formula, space group, case, method, length of the most stretched Zr–B bond at 0% shear strain [angstrom], length of the most stretched Zr–B bond at 1.4% shear strain [angstrom], length of the most stretched Zr–B bond at 3.5% shear strain [angstrom], length of the most stretched Zr–B bond at 7% shear strain [angstrom], length of the most stretched Zr–B bond at 10.5% shear strain [angstrom], length of the most stretched Zr–B bond at 14% shear strain [angstrom]
hexagonal ZrB2 (zirconium diboride), P6/mmm, "AlB2-type structure, in shear on (0001) along [2-1-10], other stresses relaxed", r²SCAN, 2.549, 2.565, 2.590, 2.636, 2.686, 2.740